{"formula": "orthorhombic TaGe(210) surface", "sg": "Pnma", "xc": "r2SCAN", "surface energy [J/m2]": 0.8}